Computed values

short-circuited TaN(111)/Pca2_1-Hf0.5Zr0.5O2(001)/TaN(111) heterostructure with each electrode terminated by its Ta plane, 8 cation planes thick, ordered alloy, rock-salt TaN strained to fit the film, abrupt single-domain model, polarization counted from cubic fluorite, with 1/2 O removed and 1/2 N added for each outermost cation at its top interface, polarized toward the top interface | LDA on r2SCAN+rVV10 geometries (remark: not checked against measurements; an electrode reconstructed; an electrode reconstructed in the reference capacitor; includes any change in the interface's reconstruction) | energy change from the stoichiometric interface (relative to O2 and N2 at 0 K, uncorrected): 2.10 eV per O replaced
short-circuited TiN(111)/Pca2_1-ZrO2(001)/TiN(111) heterostructure with each electrode terminated by its Ti plane, 8 cation planes thick, rock-salt TiN strained to fit the film, abrupt single-domain model, polarization counted from cubic fluorite, with 1/2 O removed and 1/2 N added for each outermost cation at its top interface, polarized away from the top interface | RPBE on r2SCAN+rVV10 geometries (remark: not checked against measurements; includes any change in the interface's reconstruction) | energy change from the stoichiometric interface (relative to O2 and N2 at 0 K, uncorrected): 1.95 eV per O replaced